## CsPtO6I (P312)
DFT (PBEsol) results
min. optical phonon freq. at Γ (imag. as negative): 50.48 cm-1
mean clamped-ion dielectric constant: 4.168
long-wavelength index of refraction (isotropic average): 2.042
refractive index difference n<sub>e</sub> − n<sub>o</sub>: -0.553

## SrCuAgGeS<sub>3</sub>Se (P1, #1)
DFT (PBEsol) results
min. optical phonon freq. at Γ (imag. as negative): 35.58 cm-1